crystal; space group; theory; result
HfCuSi; Pnma, orthorhombic; r²SCAN; "abs(C_Q) for Cu 8.72 MHz; maximum copper nuclear quadrupole resonance (NQR) frequency 4.67 MHz; V_zz at the Si nucleus 3.04 ×10²¹ V/m²; Si quadrupolar asymmetry parameter η_Q 0.18"
Sc3Ni2IrAl3; P-62m, hexagonal; r²SCAN; "abs(C_Q) for Ni 10.9 MHz; maximum nickel nuclear quadrupole resonance (NQR) frequency 5.47 MHz; V_zz at the Al nucleus 1.30 ×10²¹ V/m²; Al quadrupolar asymmetry parameter η_Q 0.00; abs(C_Q) for Al 4.61 MHz; maximum aluminum nuclear quadrupole resonance (NQR) frequency 1.38 MHz"